Crystal & Space group & Case & Method & Remark & Result \\
\hline
Ca$_{3}$Zn$_{8}$In$_{3}$ & C2/m & Cd atom occupying an In lattice site (Cd$_{\mathrm{In}}$) (8-fold site), 1 in 6 & LDA & - & density of electronic states g(E) within roughly 0.4 eV on either side of the Fermi level 0.397 states/eV per atom \\
Mg$_{2}$Al$_{3}$B$_{10}$ & P6/mmm & P atom occupying a B lattice site (P$_{\mathrm{B}}$) (site 2 of 3), 2.5% P & PBEsol & - & density of electronic states g(E) within roughly 0.4 eV on either side of the Fermi level 0.103 states/eV per atom \\
Ba$_{3}$Pt$_{3}$Ga & P$\bar{1}$ & Sr atom occupying a Ba lattice site (Sr$_{\mathrm{Ba}}$) (next to 2 Ga and 6 Pt), 1 in 12 & r2SCAN & - & density of electronic states g(E) within roughly 0.4 eV on either side of the Fermi level 0.424 states/eV per atom \\
CaLaSe$_{2}$ & P4/mmm & - & r2SCAN & - & density of electronic states g(E) within roughly 0.4 eV on either side of the Fermi level 0.359 states/eV per atom \\
Pd$_{2}$NiSiGe$_{3}$ & Cm & - & PBEsol & - & density of electronic states g(E) within roughly 0.4 eV on either side of the Fermi level 0.386 states/eV per atom; energy of mixing ΔE$_{mix}$ (reference states: Pd$_{2}$NiGe$_{4}$ and Pd$_{2}$NiSi$_{4}$, both in space group R$\bar{3}$m) 6.371 meV atom⁻¹ \\
A15 tungsten & - & - & optB88-vdW & - & density of electronic states g(E) within roughly 0.4 eV on either side of the Fermi level 0.413 states/eV per atom \\
TaWMo2Se8 & Cm & neutral Se vacancy (site 8 of 8), 24-atom cell & OFR2 & - & density of electronic states g(E) within roughly 0.4 eV on either side of the Fermi level 0.201 states/eV per atom \\
Zr$_{2}$Ir$_{3}$In$_{2}$ & R$\bar{3}$m & neutral Ir vacancy (V$_{\mathrm{Ir}}$) (11-fold site), 28-atom cell & LDA & - & density of electronic states g(E) within roughly 0.4 eV on either side of the Fermi level 0.424 states/eV per atom \\
ScHfIr$_{2}$ & P4/mmm & Fe atom occupying an Ir lattice site (Fe$_{\mathrm{Ir}}$), 1 in 16 & TM & - & density of electronic states g(E) within roughly 0.4 eV on either side of the Fermi level 0.475 states/eV per atom \\
Ta$_{4}$C$_{2}$Se$_{3}$S & Pm & - & HSE06+D3(BJ) & - & density of electronic states g(E) within roughly 0.4 eV on either side of the Fermi level 0.176 states/eV per atom; energy of mixing ΔE$_{mix}$ (reference states: Ta$_{2}$CS$_{2}$ and Ta$_{2}$CSe$_{2}$, both in space group R$\bar{3}$m) 0.723 meV atom⁻¹ \\
Cu$_{3}$Ag$_{6}$Pd$_{3}$Sn$_{4}$ & Cm & - & r2SCAN & - & density of electronic states g(E) within roughly 0.4 eV on either side of the Fermi level 0.322 states/eV per atom; energy of mixing ΔE$_{mix}$ (reference states: Cu$_{3}$Ag$_{3}$Sn$_{2}$ and Ag$_{3}$Pd$_{3}$Sn$_{2}$, both in space group Pmm2) -14.46 meV atom⁻¹ \\
Mg$_{6}$Bi$_{2}$N & Fm$\bar{3}$m & - & TPSS & - & density of electronic states g(E) within roughly 0.4 eV on either side of the Fermi level 0.348 states/eV per atom \\
IrRuRh3Pt2 & Cm & - & BEEF-vdW & - & density of electronic states g(E) within roughly 0.4 eV on either side of the Fermi level 1.417 states/eV per atom; energy of mixing ΔE$_{mix}$ (reference states: Ru$_{2}$Rh$_{3}$Pt$_{2}$ and Ir$_{2}$Rh$_{3}$Pt$_{2}$, both in space group C2/m) -4.164 meV atom⁻¹ \\
V4GeSiN2 & P-6m2 & neutral He interstitial, 32-atom cell & HISS & doubtful: the cells may be in different spin or electronic states, so their differences needn't come from the stated change & density of electronic states g(E) within roughly 0.4 eV on either side of the Fermi level 0.429 states/eV per atom \\
C1b NiMnSb & - & neutral Mn vacancy (V$_{\mathrm{Mn}}$), 24-atom cell & PBEsol & - & density of electronic states g(E) within roughly 0.4 eV on either side of the Fermi level 0.391 states/eV per atom; spin polarization near E$_{F}$ 47.31 %; net μ$_{spin}$ per cell 25.14 Bohr magnetons; maximum local spin moment 3.387 Bohr magnetons \\
MgWRh$_{6}$ & P4/mmm & neutral Rh vacancy (V$_{\mathrm{Rh}}$) (site 1 of 2), 32-atom cell & PBEsol & - & density of electronic states g(E) within roughly 0.4 eV on either side of the Fermi level 0.890 states/eV per atom \\